Calculated properties

DFT-PBE gives a sheet of SnGe2Sb6Se6Te6 (remark: doubtful: the cell and its end members may not have kept one structure) an energy of mixing from GeSb2Se2Te2 and SnSb2Se2Te2 as such sheets of -1.597 meV/atom.